Calculated properties

Crystal; Space group; Case; Method; Remark; Result
YAlO2S; P4mm; -2.4% biaxial strain in the (001) plane; PBE0; -; "calculated smallest direct gap 5.405 eV; median energy of the optical transitions 10.12 eV"
trigonal S₂SeTeZn₄; P3m1, no. 156; -; PBEsol; -; "hole mass (harmonic mean over directions) 0.250 m_e; shear modulus (Hill average) 28.60 GPa; Young's modulus (Hill average) 75.00 GPa; elastic constant C11 106.6 GPa; elastic constant C12 49.07 GPa"
Hf4MgGaN2; P-6m2; -; rSCAN; -; density of states within about 0.2 eV of the Fermi level 0.401 states/eV per atom
orthorhombic Al₄CaPd; Cmcm, no. 63; -; r2SCAN; -; "density 3.773 g/cm³; mean distance to the nearest neighbour 2.636 Å; lattice constant a 4.201 Å; lattice constant b 15.72 Å; lattice constant c 6.784 Å; mean distance from the Al site to its first shell of neighbours 2.899 Å"
hexagonal dicobalt germanide; P6₃/mmc, no. 194; -; r2SCAN; -; formation energy 0.1 eV/atom
trigonal Co₅Ni₃Ru₂; P3m1, no. 156; -; PBEsol; -; magnetic moment 0.9 μB/atom
orthorhombic Mo₃Ta₃W₂; Immm, no. 71; -; MACE-MPA-0 (machine-learned potential); -; volume 17 Å³/atom
tetragonal AsBBaIr₂; I4mm, no. 107; -; HSE06; -; calculated band gap 0.0 eV
monoclinic As₂HgP₂Zn; C2, no. 5; C2 site ordering, fraction of unlike pairs = 50%; WC; -; calculated band gap 0.0 eV
tetragonal AlCu₂; I4/mmm, no. 139; -; SOGGA11; -; bulk modulus 125 GPa
cubic Cu₃In; Fm3̄m, no. 225; -; PET-MAD-S 1.6 (machine-learned potential); -; formation energy 0.0 eV/atom
tetragonal CoHf₅Mn₄; P4/mmm, no. 123; using the Hf₅Ru₄Co cell parameters; PBEsol; -; magnetic moment 0.2 μB/atom
rhombohedral Ta₂V₃W; R3̄m, no. 166; under biaxial strain of +1% in the (112̄0) plane; PBEsol; doubtful: the average over energy may be far from the value at the Fermi level itself, and can even change the other way; density of states within about 0.2 eV of the Fermi level 0.563 states/eV per atom
hemusite (Cu₆MoS₈Sn); -; -; r2SCAN; -; volume 20 Å³/atom
rhombohedral Co₉TiVW; R3m, no. 160; under biaxial strain of -2.4% in the (112̄0) plane; r2SCAN; -; strain normal to the (11-20) plane 1.909 %
trigonal CdMg₂S₄Zn; P3m1, no. 156; under biaxial strain of -1.2% in the (0001) plane; GW (G0W0@r²SCAN); -; calculated smallest direct gap 3.297 eV
tetragonal Au₄CoRu₄; I4/mmm, no. 139; under biaxial strain of -3.6% in the (100) plane; HISS; -; calculated band gap 0.0 eV
tetragonal MoRh₈; I4/mmm, no. 139; -; PBEsol; -; density of states within about 0.2 eV of the Fermi level 1.000 states/eV per atom
rhombohedral MgSe₂Te₃Zn₄; R3m, no. 160; +2% [112̄0] uniaxial strain; r2SCAN; -; electron effective mass 0.14 m_e
monoclinic diantimony trioxide (Sb₂O₃); P2₁/m, no. 11; under 6 GPa pressure; LDA (VWN); doubtful; hole mass (harmonic mean over directions) 0.915 m_e
In5AlAs6; P3m1; -; r2SCAN; -; "lattice constant a 4.267 Å; lattice constant c 20.92 Å; density 5.288 g/cm³; mean distance to the nearest neighbour 2.592 Å"
MnCrAl6; P4/mmm; -; MACE-MPA-0 (machine-learned potential); -; volume 14 Å³/atom
VMo5Sn2; P-4m2; -; MACE-MPA-0 (machine-learned potential); -; formation energy 0.0 eV/atom
trigonal In₂Ni₂Pd; P3m1, no. 156; using the Ni₂CuIn₂ cell parameters; HSE06; -; calculated band gap 0.0 eV
monoclinic HgPbSe₆Sn₄; C2/m, no. 12; -; MS-B86bl; -; density of states within about 0.4 eV of the Fermi level 0.273 states/eV per atom
Ta5B6; Cmmm; -; PBEsol; -; formation energy -0.8 eV/atom
orthorhombic Ag₂F₅In; Cmcm, no. 63; +1% (010) biaxial strain, out-of-plane dimension fixed; PBEsol; -; electron effective mass 0.49 m_e
Hf4C3O; Cmmm; -; vdW-DF-C09; -; density of states within about 0.2 eV of the Fermi level 0.221 states/eV per atom
orthorhombic CoIr₂Mo; Ama2, no. 40; +1% [100] uniaxial strain; PBEsol+DMFT; -; "largest lasting moment of a d shell in the paramagnet 0.383 μB; largest instantaneous moment of a d shell 1.769 μB; mass enhancement of the quasiparticles 1.382"
hexagonal NaNbSe₂; P6̄m2, no. 187; -; MACE-MPA-0 (machine-learned potential); -; formation energy -1.0 eV/atom
tetragonal FeHf₄Ir₃; I4/mmm, no. 139; -; SevenNet-0 (machine-learned potential); -; "elastic constant C11 181.5 GPa; elastic constant C12 131.4 GPa; elastic constant C13 172.6 GPa; elastic constant C33 180.1 GPa; elastic constant C44 15.98 GPa"
monoclinic ordered GeSe₀.₂₅Te₀.₇₅; Pm, no. 6; -0.8% [100] uniaxial strain; r²SCAN+rVV10; -; calculated smallest direct gap 0.480 eV